DFT results

Ba3Ag3In8 in C2/m by r²SCAN → mean net atomic charge of Ba from Bader analysis 1.18 e, mean net atomic charge of Ag from Bader analysis -0.59 e, mean net atomic charge of In from Bader analysis -0.22 e
rhombohedral BaAg6In12 in R-3m, no. 166 by r²SCAN → DOS at the Fermi level 0.37 per eV per atom